PBEsol predicts that Cd3BeSeTe3 (Pmm2) (on the lattice of Hg3BeSeTe3) has a min. optical phonon freq. at Γ (imag. as negative) of 37.00 cm^-1. HSE06 predicts that half-Heusler PtHfGe has a calculated direct gap E$_{g}$,dir of 1.976 eV and a hole effective mass (harmonic mean over directions) of 0.307 m_e. r2SCAN+rVV10 gives NiVP$_{2}$ (nickel vanadium phosphide) (#194) an average volume per atom of 12.7 A^3/atom. PBEsol gives Ba$_{3}$S$_{2}$Se (#164) a hole effective mass (harmonic mean over directions) of 0.532 m_e, a Hill shear modulus of 24.89 GPa, a Hill-averaged Young's modulus of 62.92 GPa, a c$_{11}$ of 75.66 GPa and a c$_{12}$ of 24.74 GPa.